Crystal, Space group, Case, Functional, Interatomic distance of the most elongated Ti-Si neighbor pair at 0% strain in tension [Å], Interatomic distance of the most elongated Ti-Si neighbor pair at 1% strain in tension [Å], Interatomic distance of the most elongated Ti-Si neighbor pair at 2.5% strain in tension [Å], Interatomic distance of the most elongated Ti-Si neighbor pair at 5% strain in tension [Å], Interatomic distance of the most elongated Ti-Si neighbor pair at 7.5% strain in tension [Å], Interatomic distance of the most elongated Ti-Si neighbor pair at 10% strain in tension [Å]
TiSi2, Cmcm, "C49 structure with a < c < b, stretched along [010] under uniaxial stress", DFT-r2SCAN, 2.806, 2.822, 2.845, 2.887, 2.930, 2.976